Calculated properties

Task: estimate the G0W0 from r2SCAN result for BaSr(O2)2 [C2/m] (start: r²SCAN).
Answer: smallest direct energy gap from single-shot GW with r²SCAN orbitals and eigenvalues 5.23 eV and offset of the smallest direct gap above the band gap in G0W0 starting from r2SCAN 0.00 eV

Task: estimate the DFT (r2SCAN) result for LiSrGaN2 [P2_1/c].
Answer: shear modulus G 70 GPa and E-modulus 168 GPa

Q: What does DFT (r2SCAN) give for Sc5PS4 [Immm]?
A: The adsorption energy E_ads of O at the r2SCAN level is -1.03 eV.

Q: What does hybrid DFT (HSE06) give for Cu2V2Mo7S18 [C2/m]?
A: The theoretical E_g^dir is 1.23 eV.

Task: estimate the r2SCAN+rVV10 result for ZrS (zirconium monosulfide) [P4/nmm].
Answer: net magnetic moment μ 0.00 μB/atom

Q: What does r2SCAN+rVV10 give for CsHf10RhZn3Bi4 [P4mm]?
A: The density is 10.94 g/cm^3, the energy above the convex hull of competing phases is 54 meV atom⁻¹, the cohesive energy is 4.98 eV/atom and the N(E_F) is 0.60 per eV per atom.

Q: What does DFT (r2SCAN) give for Ba5In3HfNb3O18 [C2/m]?
A: The mean atomic volume is 14.2 Å3/atom.

Q: What does hybrid DFT (HSE06) give for tetragonal bismuthyl chloride [P4/nmm]?
A: The theoretical E_g^dir is 4.11 eV and the bandgap calculated with spin–orbit coupling (SOC) is 3.24 eV.
In experiments on it, the smallest direct gap is 3.5 eV (298 K, optical absorption) and the band gap is 3.4 eV.